Calculated properties

We ran r²SCAN on P at the Σ11 (113)[1-10] symmetric tilt grain boundary of fcc Cu (on the Cu site under the strongest compression, 1 solute/0.85 nm²) (remark: this method missed its lab check) and found that its energy of the segregated solute minus that of the solute on a substitutional site in bulk Cu is 0.00 eV.